PBEsol on r2SCAN+rVV10 geometries predicts that a freestanding (100)-oriented antipolar Pbca HfO₂ thin film with a thickness of 6 cation layers (orientation given for a 10.0 × 5.2 × 5.0 Å bulk cell, excess oxygen bound as peroxide, 1 O per 26 Å² cell on each surface) (remark: not checked against measurements; the bare film is only metastable) has an energy change from the bare film (per O added as a peroxide, taking up O2, negative if favorable) of 0.088 eV. r2SCAN on r2SCAN+rVV10 geometries gives a free-standing (011) slab of polar orthorhombic (Pca21) Hf₀.₅Zr₀.₅O₂ with 8 cation layers (peroxo species formed by adding 3 O to each surface of a 37 Å² cell, c-axis polarization, Hf and Zr occupying alternate cation planes) (remark: not checked against measurements; includes the effect of the field from its faces' net charge; the bare film is only metastable) an energy change from the bare film (per O added as a peroxide, taking up O2, negative if favorable) of 0.466 eV.